Computed values

* Nb-Au compound NbAu2 (space group I4/mmm): r²SCAN heat of formation -0.16 eV atom⁻¹
* molybdenum aluminum germanide (Mo6AlGe) (space group Pm-3): MS1 cell volume per atom 15.0 Å^3/atom
* ZnAlAsSe (space group R3m), -1.5% biaxial strain in the (0001) plane: PET-OMAD-S (machine-learned potential) E_strained − E_unstrained 4.529 meV/atom, average in-plane normal stress (+ tensile, − compressive) -2.170 GPa
* rhodium nickel phosphide (RhNiP) (space group F-43m): WC heat of formation -0.63 eV atom⁻¹